Within PBEsol, the Mn-Fe compound MnFe2 (space group C2/m, #12) (-1.5% uniaxial strain along [100]) (remark: doubtful) is found to have a D(E) averaged from about 0.4 eV below to about 0.4 eV above EF of 1.183 states/eV per atom, a highest spin moment of any atom of 1.339 μ_B, an E_strain of 2.954 meV per atom and a uniaxial stress (+ tensile, − compressive) of -5.883 GPa.